Computed values

| Formula | Symmetry | Case | Theory | ΔV_rel(Si_i) [Å^3] | M_tot(host cell + one Si atom) − M_tot(host cell) [Bohr magnetons] |
|---|---|---|---|---|---|
| Cu2ZrSn | P63/mmc | interstitial Si | r2SCAN meta-GGA | 22.4 | 0.00 |
| Cd5ZnO6 | C2/m | interstitial Si | r2SCAN meta-GGA | 51.6 | 0.00 |